DFT results

monoclinic Ti<sub>2</sub>Nb<sub>3</sub>Cu<sub>2</sub> [C2/m] was studied in r2SCAN, where its average volume of titanium atoms by Bader partitioning equals 11.9 Å^3, its average volume of niobium atoms by Bader partitioning equals 18.4 Å^3 and its average volume of copper atoms by Bader partitioning equals 16.3 Å^3.